DFT results

| compound | space group | system | functional | remark | result |
|---|---|---|---|---|---|
| orthorhombic lanthanum scandate | Pnma | hole transport | r2SCAN + SOC | - | Seebeck coefficient at 900 K (doping 1e+18 per cm³) 854 μV/K; Seebeck coefficient at 900 K (doping 1e+19 per cm³) 656 μV/K; Seebeck coefficient at 900 K (doping 1e+20 per cm³) 458 μV/K; Seebeck coefficient at 900 K (doping 1e+21 per cm³) 262 μV/K |
| Ba$_{3}$Tb$_{2}$O$_{5}$Cl$_{2}$ | I4/mmm | hole transport | r2SCAN + SOC | - | Seebeck coefficient at 900 K (doping 1e+18 per cm³) 746 μV/K; Seebeck coefficient at 900 K (doping 1e+19 per cm³) 548 μV/K; Seebeck coefficient at 900 K (doping 1e+20 per cm³) 353 μV/K; Seebeck coefficient at 900 K (doping 1e+21 per cm³) 183 μV/K |
| ordered Ge$_{0.25}$Si$_{0.75}$ | P$\bar{4}$m2 | conduction-band electrons | r2SCAN + SOC | The undoped crystal's own electrons and holes change the coefficient by 10 μV/K or more up to 10¹⁸ per cm³ at 600 K and up to 10¹⁹ at 900 K, and the second set's often at heavier doping and lower temperature too. Those values hang on the gap, and on giving electrons and holes the same relaxation time. r2SCAN usually makes a gap too narrow. HSE06 gives these bands a gap of 0.89 eV | Seebeck coefficient at 900 K (doping 1e+18 per cm³) -30 μV/K; Seebeck coefficient at 900 K (doping 1e+19 per cm³) -348 μV/K; Seebeck coefficient at 900 K (doping 1e+20 per cm³) -235 μV/K; Seebeck coefficient at 900 K (doping 1e+21 per cm³) -108 μV/K |
| Sr$_{6}$TeSe$_{2}$S$_{3}$ | C2/m | conduction-band electrons | r2SCAN + SOC | - | Seebeck coefficient at 900 K (doping 1e+18 per cm³) -635 μV/K; Seebeck coefficient at 900 K (doping 1e+19 per cm³) -437 μV/K; Seebeck coefficient at 900 K (doping 1e+20 per cm³) -243 μV/K; Seebeck coefficient at 900 K (doping 1e+21 per cm³) -82 μV/K |
| pharmacolite (CaHAsO$_{4}$·2H$_{2}$O) | - | conduction-band electrons | HSE06 + SOC | - | Seebeck coefficient at 900 K (doping 1e+18 per cm³) -552 μV/K; Seebeck coefficient at 900 K (doping 1e+19 per cm³) -355 μV/K; Seebeck coefficient at 900 K (doping 1e+20 per cm³) -170 μV/K |
| Ge$_{2}$S$_{3}$ | Pnma | hole transport | r2SCAN + SOC | The undoped crystal's own electrons and holes change the coefficient by 10 μV/K or more up to 10¹⁹ per cm³ at 600 K and up to 10¹⁹ at 900 K, and the second set's often at heavier doping and lower temperature too. Those values, of which some even have their sign reversed, hang on the gap, and on giving electrons and holes the same relaxation time. r2SCAN usually makes a gap too narrow. HSE06 gives these bands a gap of 0.99 eV | Seebeck coefficient at 900 K (doping 1e+18 per cm³) -70 μV/K; Seebeck coefficient at 900 K (doping 1e+19 per cm³) 120 μV/K; Seebeck coefficient at 900 K (doping 1e+20 per cm³) 255 μV/K; Seebeck coefficient at 900 K (doping 1e+21 per cm³) 90 μV/K |
| RhAsS$_{4}$ | C2/m | conduction-band electrons | HSE06 + SOC | - | Seebeck coefficient at 900 K (doping 1e+18 per cm³) -738 μV/K; Seebeck coefficient at 900 K (doping 1e+19 per cm³) -546 μV/K; Seebeck coefficient at 900 K (doping 1e+20 per cm³) -353 μV/K; Seebeck coefficient at 900 K (doping 1e+21 per cm³) -184 μV/K |
| barium cerate (BaCeO$_{3}$) | Imma | hole transport | r2SCAN + SOC | - | Seebeck coefficient at 900 K (doping 1e+18 per cm³) 783 μV/K; Seebeck coefficient at 900 K (doping 1e+19 per cm³) 585 μV/K; Seebeck coefficient at 900 K (doping 1e+20 per cm³) 390 μV/K; Seebeck coefficient at 900 K (doping 1e+21 per cm³) 214 μV/K |
| calcium metaniobate (CaNb$_{2}$O$_{6}$) | Pbam | conduction-band electrons | r2SCAN + SOC | - | Seebeck coefficient at 900 K (doping 1e+18 per cm³) -648 μV/K; Seebeck coefficient at 900 K (doping 1e+19 per cm³) -450 μV/K; Seebeck coefficient at 900 K (doping 1e+20 per cm³) -257 μV/K; Seebeck coefficient at 900 K (doping 1e+21 per cm³) -96 μV/K |
| NiSiTe | Pca2$_{1}$ | hole transport | r2SCAN + SOC | The undoped crystal's own electrons and holes change the coefficient by 10 μV/K or more up to 10²¹ per cm³ at 300 K, up to 10²¹ at 600 K and up to 10²¹ at 900 K, and the second set's often at heavier doping and lower temperature too. Those values hang on the overlap, and on giving electrons and holes the same relaxation time. r2SCAN can close a real gap. HSE06 gives these bands no gap | Seebeck coefficient at 900 K (doping 1e+18 per cm³) 65 μV/K; Seebeck coefficient at 900 K (doping 1e+19 per cm³) 66 μV/K; Seebeck coefficient at 900 K (doping 1e+20 per cm³) 71 μV/K; Seebeck coefficient at 900 K (doping 1e+21 per cm³) 83 μV/K |
| LaPS | Pnma | electrons | r2SCAN + SOC | The undoped crystal's own electrons and holes change the coefficient by 10 μV/K or more up to 10¹⁸ per cm³ at 600 K and up to 10¹⁹ at 900 K, and the second set's often at heavier doping and lower temperature too. Those values hang on the gap, and on giving electrons and holes the same relaxation time. r2SCAN usually makes a gap too narrow. HSE06 gives these bands a gap of 0.73 eV | Seebeck coefficient at 900 K (doping 1e+18 per cm³) -255 μV/K; Seebeck coefficient at 900 K (doping 1e+19 per cm³) -277 μV/K; Seebeck coefficient at 900 K (doping 1e+20 per cm³) -165 μV/K |
| InTe | R-3m | holes | r2SCAN + SOC | The undoped crystal's own electrons and holes change the coefficient by 10 μV/K or more up to 10¹⁸ per cm³ at 600 K and up to 10¹⁹ at 900 K, and the second set's often at heavier doping and lower temperature too. Those values hang on the gap, and on giving electrons and holes the same relaxation time. r2SCAN usually makes a gap too narrow. HSE06 gives these bands a gap of 0.84 eV | Seebeck coefficient at 900 K (doping 1e+18 per cm³) 78 μV/K; Seebeck coefficient at 900 K (doping 1e+19 per cm³) 296 μV/K; Seebeck coefficient at 900 K (doping 1e+20 per cm³) 147 μV/K |